{"compound": "Ga5SeS4", "space_group": "Immm", "method": "DFT (LDA)", "average DOS within approximately ±0.2 eV of the Fermi level [states/eV per atom]": 0.418}
{"compound": "CsNaTlPO4", "space_group": "I-4", "method": "DSH", "calculated smallest valence-to-conduction band gap at the same k-point [eV]": 6.531}
{"compound": "C18H16S2", "space_group": "P2_1/c", "method": "TASK", "electron effective mass m* [m0]": 3.31}
{"compound": "La3Pt2CuIn3", "space_group": "P-62m", "system": "[0001]–[1-100] shear strain: +3%", "method": "r2SCAN+D3(BJ)-ATM", "average DOS within approximately ±0.2 eV of the Fermi level [states/eV per atom]": 0.569, "energy relative to the unstrained structure [meV atom⁻¹]": 3.263, "shear stress τ [GPa]": 1.477}
{"compound": "Ta3Rh5", "space_group": "Cmmm", "system": "+2.4% biaxial strain parallel to (010)", "method": "DFT-r2SCAN", "longest Ta–neighbour distance in the first coordination sphere [Å]": 3.019, "ε_zz (z normal to the (010) plane) [%]": -2.696}
{"compound": "Mn6SSe4Te", "space_group": "P3m1", "method": "MACE-MPA-0 (machine-learned potential)", "G_H [GPa]": 14.29, "Young's modulus (Voigt–Reuss–Hill average) [GPa]": 38.40, "stiffness matrix element C11 [GPa]": 62.38, "stiffness matrix element C12 [GPa]": 32.79, "stiffness matrix element C13 [GPa]": 29.55, "stiffness matrix element C33 [GPa]": 60.37}
{"compound": "Ni8Si", "space_group": "I4/mmm", "method": "DFT-PBEsol", "formation energy [eV per atom]": -0.22}
{"compound": "SrCrF6", "space_group": "Fm-3m", "method": "DFT-PBEsol", "stiffness matrix element C44 [GPa]": 6.60, "largest local magnetic moment (spin contribution) [μB]": 1.684, "Poisson's ratio (Hill)": 0.335}
{"compound": "Heusler FeCo2In", "space_group": "Fm-3m", "method": "WC", "average DOS within approximately ±0.2 eV of the Fermi level [states/eV per atom]": 0.388, "average v_F [10⁵ m/s]": 5.115, "spin polarization near the Fermi level [%]": 9.84, "largest local magnetic moment (spin contribution) [μB]": 2.877}
{"compound": "Ca2La2CuAgO8", "space_group": "Amm2", "system": "keeping the Ba2La2CuAgO8 lattice", "method": "DFT-PBEsol", "average DOS within approximately ±0.4 eV of the Fermi level [states/eV per atom]": 0.263}
{"compound": "ordered In0.6Al0.4P", "space_group": "C2/m", "method": "DFT-r2SCAN", "smallest first-neighbour distance of aluminum [Å]": 2.524, "longest Al–neighbour distance in the first coordination sphere [Å]": 2.627}
{"compound": "Cu7Cd", "space_group": "Fm-3m", "system": "at 5 GPa", "method": "DFT-PBEsol", "average DOS within approximately ±0.2 eV of the Fermi level [states/eV per atom]": 0.306}